Computed values

Ga4Te3S, sheet; PW91; ΔE_mix vs. isostructural 2D GaS and 2D GaTe 30.04 meV per atom
Ga2TeS, sheet; PBE; ΔE_mix vs. isostructural 2D GaS and 2D GaTe 31.78 meV per atom
Ga3Te2S, sheet; revPBE+D3(BJ) (remark: doubtful: it includes the strain energy of another functional's geometry); ΔE_mix vs. isostructural 2D GaS and 2D GaTe 11.34 meV per atom